* monoclinic ZrO2 (space group P21/c), Al on Zr's site next to N on O's site, charge +2, on the O site with 3 Zr at 2.05 to 2.16 Å, atom: Zr with 6 O at 2.03 to 2.25 Å and 1 N at 2.45 Å, 2.2 Å from the defect: HSE06 ΔSCF on r2SCAN geometries (remark: such values missed their lab check, which had only other elements) core-level Zr 3d binding-energy shift (relative to the perfect crystal) 0.33 eV
* ordered Hf0.5Zr0.5O2 (space group Pc), V_O–V_Hf pair, polar orthorhombic phase, Hf and Zr in alternate (001) planes, charge -2, on the O site with 2 Hf at 2.04 to 2.13 Å and 1 Zr at 2.17 Å, atom: Zr with 6 O at 2.00 to 2.19 Å, 2.3 Å from the defect: HSE06 ΔSCF on r2SCAN geometries (remark: such values missed their lab check, which had only other elements) core-level Zr 3d binding-energy shift (relative to the perfect crystal) -0.12 eV